## scheelite-type BaMoO$_4$ (space group I4$_1$/a, no. 88)
HSE06 results
remark: the highest of several in any direction
longitudinal optical phonon frequency at the Γ point: 935 cm-1

## wolframite-type ZnWO$_4$
r2SCAN results
remark: the highest of several in any direction
longitudinal optical phonon frequency at the Γ point: 897 cm-1